Computed values

Calculations on Sc2Hf3S9 (space group P-3m1) with r²SCAN+rVV10 yield a volume of 23 Å³/atom.